With DFT-HSE06, we obtain for FeAlGe (P4_2/mmc) an E_form of 0.28 eV per atom.
Calculations on a two-dimensional crystal of TaPtSe3Te (Cm) (1 ML) with PET-OMat-S (machine-learned potential) (remark: doubtful: it includes the strain energy of another functional's geometry) yield an E_form of -0.48 eV per atom.
With r²SCAN+SOC, we obtain for ScZr2Rh4Zn (R-3m) (remark: doubtful: it includes the strain energy of another functional's geometry) an E_form of -0.89 eV per atom.
Calculations on Ag2IrBr6 (R-3) with rVV10 yield an E_form of -0.56 eV per atom.
With DFT (LDA), we obtain for In2AsPS6 (Imm2) (remark: doubtful: it includes the strain energy of another functional's geometry) an E_form of -0.16 eV per atom.
With DFT-r2SCAN, we obtain for CaZnCdTeO6 (R3) an E_form of -1.78 eV per atom.
Calculations on Sb2S2Te (R-3m) with PET-OMat-S+D3(BJ) (machine-learned potential) yield an E_form of -0.21 eV per atom.
Calculations on Pt4SeS3O16 (Imm2) with DFT-r2SCAN yield an E_form of -0.63 eV per atom.
Calculations on AuZn5 (P2_1/m) with DFT-HSE06 (remark: doubtful: it includes the strain energy of another functional's geometry) yield an E_form of -0.08 eV per atom.
Calculations on V3Ru4Ni (I4/mmm) with SevenNet-l3i5 (machine-learned potential) yield an E_form of -0.22 eV per atom.
Calculations on NbTi2Te5Se (Cm) with DFT-HSE06 (remark: doubtful: it includes the strain energy of another functional's geometry) yield an E_form of -0.79 eV per atom.
Calculations on YTaN2O (Pmc2_1) with DFT-r2SCAN yield an E_form of -2.21 eV per atom.
Calculations on Hf3TiZr8N4 (C2/m) with DFT-r2SCAN yield an E_form of -1.05 eV per atom.
With PET-OMat-S (machine-learned potential), we obtain for Mn2FePtPd8 (Cm) an E_form of -0.22 eV per atom.
Calculations on W5Ag (Cmmm) with DFT-r2SCAN yield an E_form of 0.49 eV per atom.
Calculations on Cs2PdHgCl6 (I4/mmm) with optB88-vdW (remark: doubtful: it includes the strain energy of another functional's geometry) yield an E_form of -1.41 eV per atom.
Calculations on Au2CuAg3In8 (P1) with DFT-PBEsol yield an E_form of -0.09 eV per atom.
With MACE-MPA-0 (machine-learned potential), we obtain for Nb3Al2C (P4_132) an E_form of -0.50 eV per atom.
Calculations on Zr6Al2InN3 (Cmcm) with DFT-PBEsol yield an E_form of -1.22 eV per atom.
Calculations on TlInCdGeSe4 (I222) with rMS-RPBEl yield an E_form of -0.33 eV per atom.
Calculations on MnCo2 (Cmcm) with DFT (LDA) (remark: doubtful: it includes the strain energy of another functional's geometry) yield an E_form of -0.08 eV per atom.
With DFT-PBEsol, we obtain for NaO3Cl (P2_13) an E_form of -0.76 eV per atom. In experiments on NaO3Cl (P213), the formation enthalpy is -365.8 kJ/mol (298 K).
Calculations on Fe8Pt (I4/mmm) with DFT-r2SCAN yield an E_form of -0.11 eV per atom.
Calculations on InGaS2Se (Cm) with PET-OMat-S+D3(BJ) (machine-learned potential) yield an E_form of -0.63 eV per atom.
Calculations on TlFeBr4 (Pnna) with DFT-HSE06 (remark: not the ground state) yield an E_form of -0.96 eV per atom.
With AM05, we obtain for ScIn2N3 (P3m1) (remark: doubtful: it includes the strain energy of another functional's geometry) an E_form of -0.63 eV per atom.
With MACE-MPA-0 (machine-learned potential), we obtain for Cu2CdGeSe3S (Cm) an E_form of -0.36 eV per atom.
With AM05, we obtain for MgTl2SiSe4 (I-42m) an E_form of -0.68 eV per atom.
Calculations on Ag2TeI4 (I4/m) with r²SCAN+rVV10 (remark: doubtful: it includes the strain energy of another functional's geometry) yield an E_form of -0.38 eV per atom.
Calculations on In2Si2O7 (C2/m) with r²SCAN+rVV10 yield an E_form of -2.59 eV per atom.
With BEEF-vdW, we obtain for ordered Si2Se0.25S0.75 (Cm) an E_form of -0.24 eV per atom.
With vdW-DF3-opt2, we obtain for BaCaZn (I4mm) (remark: doubtful: it includes the strain energy of another functional's geometry) an E_form of -0.16 eV per atom.